Simulation summary

Within PBE0-D3(BJ)//ωB97X-D3(BJ), the gas-phase ion-pair formation e⁻ + WCp2H2 → WCpH2⁺ + Cp⁻ + e⁻ (remark: not checked against measurements) is found to have a 0 K thermochemical limit for the reaction of 10.45 eV. the gas-phase dissociative electron attachment e⁻ + Nb(NH2)5 → Nb(NH2)4⁻ + NH2 was studied in ωB97M-V//ωB97X-D3(BJ) (remark: not checked against measurements; a ground state's spin is unsure), where its 0 K thermochemical limit for the reaction equals 3.03 eV. the gas-phase ion-pair formation e⁻ + Zn(EtCp)2 → Zn(EtCp)⁺ + EtCp⁻ + e⁻ was studied in B2GP-PLYP-D3(BJ)//ωB97X-D3(BJ) (remark: not checked against measurements), where its 0 K thermochemical limit for the reaction equals 8.23 eV. the gas-phase ion-pair formation e⁻ + InMe2Cl → InMeCl⁺ + CH3⁻ + e⁻ was studied in CCSD(T)//ωB97X-D3(BJ) (remark: not checked against measurements), where its 0 K thermochemical limit for the reaction equals 9.58 eV. Within B2GP-PLYP-D3(BJ)//ωB97X-D3(BJ), the gas-phase dissociative electron attachment e⁻ + Ta(NMe2)3 → Ta(NMe2)2⁻ + NMe2 (remark: not checked against measurements; spin-contaminated) is found to have a 0 K thermochemical limit for the reaction of 3.91 eV. Within B2GP-PLYP-D3(BJ)//ωB97X-D3(BJ), the gas-phase dissociative ionization e⁻ + 1-C4F8 → CF3CF2CFCF + F⁺ + 2 e⁻ (parent molecule: octafluoro-1-butene) (remark: this method's mean absolute error is over its lab check's limit) is found to have a 0 K thermochemical limit for the reaction of 22.73 eV. the gas-phase dissociative ionization e⁻ + Si(allyl)F3 → SiF3⁺ + allyl + 2 e⁻ was studied in CCSD(T)//ωB97X-D3(BJ) (remark: not checked against measurements), where its 0 K thermochemical limit for the reaction equals 12.72 eV. the gas-phase dissociative electron attachment e⁻ + SiH2(OEt) → SiH(OEt) + H⁻ was studied in B2GP-PLYP-D3(BJ)//ωB97X-D3(BJ) (remark: not checked against measurements), where its 0 K thermochemical limit for the reaction equals 1.80 eV. Within PBE0-D3(BJ)//ωB97X-D3(BJ), Cl⁻ formation from gaseous VCl₃(SH) by electron-induced ion-pair dissociation, leaving VCl₂(SH)⁺ (remark: not checked against measurements; the double hybrid and the other functionals disagree) is found to have a 0 K thermochemical limit for the reaction of 8.59 eV. the gas-phase dissociative electron attachment e⁻ + CrO2(NH2)2 → CrO(NH2)2 + O⁻ was studied in B2GP-PLYP-D3(BJ)//ωB97X-D3(BJ) (remark: not checked against measurements; the double hybrid and the other functionals disagree; a structure keeps a stray imaginary mode; spin-contaminated), where its 0 K thermochemical limit for the reaction equals 4.93 eV. Within CCSD(T)//ωB97X-D3(BJ), the gas-phase dissociative electron attachment e⁻ + Zn(SMe)2 → Zn(SMe) + SMe⁻ (remark: not checked against measurements) is found to have a 0 K thermochemical limit for the reaction of 1.58 eV. the gas-phase dissociative electron attachment e⁻ + c-C4H2F4 → C4HF4 (SMILES FC1(F)[C]=CC1(F)F) + H⁻ (parent molecule: 3,3,4,4-tetrafluorocyclobutene) was studied in PBE0-D3(BJ)//ωB97X-D3(BJ) (remark: not checked against measurements), where its 0 K thermochemical limit for the reaction equals 4.26 eV. Within PBE0-D3(BJ)//ωB97X-D3(BJ), e + SiClBrI → Cl + SiBrI+ + 2e (dissociative ionization, gas phase) (remark: not checked against measurements) is found to have a 0 K thermochemical limit for the reaction of 11.87 eV. the gas-phase reaction e + Ni(CO)(N₂) → N₂⁺ + Ni(CO) + 2e was studied in B2GP-PLYP-D3(BJ)//ωB97X-D3(BJ) (remark: not checked against measurements), where its 0 K thermochemical limit for the reaction equals 16.86 eV. H⁻ formation from gaseous SnH₂(CF₃) by electron-induced ion-pair dissociation, leaving SnH(CF₃)⁺ was studied in CCSD(T)//ωB97X-D3(BJ) (remark: not checked against measurements), where its 0 K thermochemical limit for the reaction equals 10.25 eV. the gas-phase dissociative ionization e⁻ + SnCp → Sn + Cp⁺ + 2 e⁻ was studied in B2GP-PLYP-D3(BJ)//ωB97X-D3(BJ) (remark: not checked against measurements; an atom's spin-orbit lowering may be too small), where its 0 K thermochemical limit for the reaction equals 10.71 eV. the electron-attachment-induced cleavage of vapor-phase InH₃(C₂H₄) into neutral InH₂(C₂H₄) and the atomic hydrogen anion was studied in r2SCAN-D4//ωB97X-D3(BJ) (remark: not checked against measurements), where its 0 K thermochemical limit for the reaction equals 2.12 eV. Within PBE0-D3(BJ)//ωB97X-D3(BJ), the gas-phase ion-pair formation e⁻ + SiH3(dmae) → SiH3⁻ + dmae⁺ (rearranged) + e⁻ (dmae: 2-dimethylaminoethoxo) (remark: not checked against measurements) is found to have a 0 K thermochemical limit for the reaction of 8.12 eV. the gas-phase dissociative ionization e⁻ + MeOCH2CH2OMe → CH3OCH2CH2⁺ (rearranged) + OCH3 + 2 e⁻ (parent molecule: 1,2-dimethoxyethane) was studied in B2GP-PLYP-D3(BJ)//ωB97X-D3(BJ) (remark: this method's mean absolute error is over its lab check's limit), where its 0 K thermochemical limit for the reaction equals 9.42 eV. the gas-phase dissociative ionization e⁻ + Mo(CO)4(SMe2) → Mo(CO)3(SMe2)⁺ + CO + 2 e⁻ was studied in B2GP-PLYP-D3(BJ)//ωB97X-D3(BJ) (remark: not checked against measurements), where its 0 K thermochemical limit for the reaction equals 9.10 eV. Within ωB97M-V//ωB97X-D3(BJ), electron-impact polar dissociation of SiF gas to F⁻ + Si⁺ (remark: not checked against measurements) is found to have a 0 K thermochemical limit for the reaction of 10.69 eV. the gas-phase dissociative ionization e⁻ + Ir(MeCp)(chd) → Ir(chd) + MeCp⁺ + 2 e⁻ (chd: 1,3-cyclohexadiene) was studied in ωB97M-V//ωB97X-D3(BJ) (remark: not checked against measurements; a ground state's spin is unsure), where its 0 K thermochemical limit for the reaction equals 13.57 eV. the fragmentation of an isolated TiF₂(NH₂) molecule into TiF₂⁻ and NH₂ upon electron attachment was studied in CCSD(T)//ωB97X-D3(BJ) (remark: not checked against measurements), where its 0 K thermochemical limit for the reaction equals 3.15 eV. e + FeI₂ → I + FeI+ + 2e (dissociative ionization, gas phase) was studied in B2GP-PLYP-D3(BJ)//ωB97X-D3(BJ) (remark: not checked against measurements; includes a large, rough spin-orbit shift), where its 0 K thermochemical limit for the reaction equals 11.01 eV.